DFT results

Calculations on the (10-11) surface of Cu2SnP2 (P-3m1) (8.8 Å film) with MACE-MPA-0 (machine-learned potential) yield a surface energy of 0.38 J/m2.
With HSE06, we obtain for YSc2GaC (yttrium scandium gallium carbide) (P4/mmm, No. 123) an elastic constant C33 of 231.4 GPa, an elastic constant C44 of 75.05 GPa, a Poisson's ratio (Hill average) of 0.163, a longitudinal speed of sound in a polycrystal of 6.967 km/s, a transverse speed of sound in a polycrystal of 4.423 km/s and an elastic Debye temperature of 538.1 K.
With HSE06+D3(BJ), we obtain for ordered NbPtS3Te0.5Se0.5 (Cm, No. 8) a density of states within about 0.4 eV of the Fermi level of 0.181 states/eV per atom and an energy of mixing from NbPtS3Se and NbPtS3Te in the Pm structure of -7.385 meV/atom.
With r2SCAN, we obtain for the (100) surface of Y3Sc7 (C2/m) (8.3 Å film) a density of states within about 0.2 eV of the Fermi level of 2.012 states/eV per atom.
Calculations on intermetallic FeCo5 (P4/mmm, No. 123) with r2SCAN yield a volume of 11.0 Å³/atom.
Calculations on HfTi3C3N (R3m, No. 160) with r2SCAN yield a density of states within about 0.4 eV of the Fermi level of 0.181 states/eV per atom.
With HSE06, we obtain for the (10-10) face of LaAg3Sb2 (lanthanum silver antimonide) (P-3m1, No. 164) (12.0 Å film) a work function of 4.23 eV.
Calculations on ZnVO3 (P-1) with HSE06 yield a net moment of 0.20 μB/atom.
Calculations on intermetallic Sr3NiAg (P-1, No. 2) with r2SCAN+rVV10 yield a density of states within about 0.4 eV of the Fermi level of 0.821 states/eV per atom.
Calculations on RaGa2Br6 (radium gallium bromide) (R3, No. 146) with rVV10 yield a bulk modulus of 11 GPa.
Calculations on the (010) face of CuHgO2 (copper mercury oxide) (C2/m, No. 12) (7.5 Å film) with PBEsol yield a calculated band gap of 0.00 eV.
With r2SCAN, we obtain for intermetallic AuCuSnBi (P3m1, No. 156) an energy of formation of 0.00 eV/atom.
Calculations on the (110) face of Cs2AgFeCl6 (cesium silver iron chloride) (Fm-3m, No. 225) (7.1 Å film) with PBEsol (remark: not the ground state) yield a largest spin moment on one atom of 3.775 μB.
Calculations on the (010) surface of SrCa5Se6 (C2/m) (12.6 Å film) with HSE06 yield a calculated band gap of 2.73 eV.
Calculations on Pd5CuGa6 (Cmmm) with PET-OMat-S (machine-learned potential) yield a volume of 15.0 Å³/atom.
Calculations on intermetallic Zr4AgZn (P4/mmm, No. 123) with r2SCAN+D3(BJ)-ATM yield a density of states within about 0.2 eV of the Fermi level of 0.750 states/eV per atom.